Computed values

Within PBEsol, In4GaP2As3 (R3m) is found to have a stiffness matrix element C44 of 27.24 GPa, a Hill-averaged Poisson ratio of 0.286, a hardness (Vickers, empirical estimate) of 4.643 GPa, a polycrystalline P-wave velocity of 4.435 km/s, a polycrystalline transverse sound velocity of 2.428 km/s and a Debye characteristic temperature from elastic data of 272.2 K.